Computed values

At the r2SCAN+rVV10 level, LaZn(100) (Pm-3m)/Ti3Al(10-10) (P6_3/mmc) shows a W_sep of 3.02 J/m², a shortest interatomic distance across the interface of 2.52 angstrom and a contact potential difference V_CPD of 0.477 eV.